DFT results

crystal	symmetry	system	theory	result
Ta3VSb12O32	P1	-	r2SCAN	E_form -1.9 eV per atom
Al3FeAc4O12	R-3m, rhombohedral	-	r2SCAN+U	volume per atom 12 Å³ per atom
Ni5Fe3Si	P4/mmm, tetragonal	(113) face	r2SCAN	work function 4.8 eV
L21 Co2ScSi	-	-	r2SCAN	volume per atom 12 Å³ per atom